According to GFN1-xTB (tight binding), InAl4P5 in R3m (+0.5% uniaxial strain along [0001]) has a volume of 22.5 Å³/atom. According to GFN1-xTB (tight binding), ordered Ga0.4Al0.6P0.4As0.6 in #44 has a volume of 22.2 Å³/atom. At the DFT-r2SCAN level, MoO2Br2 in Cc (+3% shear strain between [001] and [010]) shows a hole mass (harmonic mean over directions) of 1.406 m_e. At the DFT-PBEsol level, InGa2PBi2 in I-4m2 shows a volume of 29.2 Å³/atom. At the MS2 level, In6GaAlAs8 in Pm shows a calculated smallest direct gap of 0.207 eV. According to PET-OMat-S (machine-learned potential), Pt3Co5Si8 in #8 has a bulk modulus of 183 GPa. According to GLLB-SC, ordered W0.25Mo0.75Se1.25Te0.75 in #156 has a hole mass (harmonic mean over directions) of 1.400 m_e. At the MACE-MPA-0 (machine-learned potential) level, NbMo3 in Pm-3n shows a lowest optical phonon at the zone centre (negative if imaginary) of 68.30 cm⁻¹.